DFT results

According to PBEsol+D3(BJ), the (110) surface plane of ordered Ba0.25Sr0.75S in P4/mmm, No. 123 (15.2 Å slab) (remark: doubtful: it includes the strain energy of another functional's geometry) has a surface formation energy of 0.67 J/m^2.

According to DFT-r2SCAN, the Se_Pt[0] defect (next to 6 S) in PtSSe in P3m1, No. 156 (pure-element reservoirs, 36-atom supercell) (remark: doubtful: it includes the strain energy of another functional's geometry) has an E_form of 2.60 eV.

According to DFT (LDA), the (110) surface plane of intermetallic V2Ru2Ga in Cmcm, No. 63 (11.9 Å slab) (remark: doubtful: it includes the strain energy of another functional's geometry) has a surface formation energy of 3.27 J/m^2.

At the DFT-r2SCAN level, the (010) surface of HfMoSb4 in Cm (3.6 Å film) shows an average nearest-neighbor distance ⟨dNN⟩ of 2.685 Å, an extent of the slab's atomic coordinates along the surface normal of 3.671 Å and a smallest interatomic separation of 2.598 Å.

At the MACE-MPA-0 (machine-learned potential) level, intermetallic TiMn2Ga3 in Cmmm, No. 65 shows a bulk modulus K of 111 GPa.

According to DFT-PBEsol, the (11-20) surface of Cs4ZnAs2 in R-3m (9.2 Å film) has a surface formation energy of 0.25 J/m^2.

At the PBEsol+DMFT level, the (001) surface plane of intermetallic IrCo in I41/amd, No. 141 (9.3 Å slab) shows a largest long-lived d-shell local moment in the paramagnetic state of 0.913 Bohr magnetons, a largest instantaneous d-shell magnetic moment of 1.688 Bohr magnetons and a quasiparticle mass enhancement factor m*/mb of 1.824.

According to DFT-r2SCAN, the Zn_Sb[0] defect (5-fold site) in Ti2ZnSb3 (titanium zinc antimonide) in P-4m2, No. 115 (cell size N_atoms = 24) has an electronic DOS in a window of about ±0.4 eV centered on the Fermi energy of 0.648 states/eV per atom.

According to HISS, the (110) surface plane of intermetallic Ta3Nb4Mn in P4/mmm, No. 123 (4.5 Å slab) has a spin polarization around the Fermi energy of 9.53 % and a maximum spin magnetic moment on a single atom of 4.118 Bohr magnetons.

At the DFT-PBEsol level, the (11-20) surface of WCoNi2Si5 in P3m1 (3.7 Å film) shows a surface formation energy of 1.93 J/m^2.

At the DFT-HSE06 level, the Al_Nb[0] defect (next to 1 C and 3 N) in AlC2N2Nb3 in P3m1, No. 156 (pure-element reservoirs, 32-atom supercell) (remark: doubtful: it includes the strain energy of another functional's geometry) shows an E_form of -1.21 eV.

At the DFT-PBEsol level, the (110) surface plane of intermetallic Fe4CoPd2Ni in P4mm, No. 99 (5.6 Å slab) shows a magnetization M of 1.84 μ_B/atom.

According to DFT-PBEsol, Zr4N5 in I4/m has a single-crystal elastic constant C33 of 456.8 GPa, a single-crystal elastic constant C44 of 124.7 GPa, a ν (Hill average) of 0.243, a longitudinal acoustic velocity (polycrystalline average) of 7.949 km/s, a transverse sound velocity vt of the polycrystalline aggregate of 4.631 km/s and a Debye temperature ΘD from the average sound velocity of 654.5 K.

According to DFT-PBEsol, the Sb_Bi defect in Ba2ScBiO6 (barium scandium bismuth oxide) in Fm-3m, No. 225 (substitution level 1/4) has a substitutional energy of -2.49 eV.

At the DFT-HSE06 level, a (10-10) thin film of Zr6PdSe2 (zirconium palladium selenide) (thickness ≈ 13 Å, indices referred to the ordered cell, Ti substituted for the outermost Zr) shows an electronic DOS in a window of about ±0.2 eV centered on the Fermi energy of 0.442 states/eV per atom, a spin polarization around the Fermi energy of -1.20 % and a maximum spin magnetic moment on a single atom of 1.448 Bohr magnetons.

At the HISS+SOC level, the (010) surface plane of CdTe (cadmium telluride) in Pbca, No. 61 (9.2 Å slab) (remark: doubtful: it includes the strain energy of another functional's geometry) shows a surface formation energy of 0.17 J/m^2.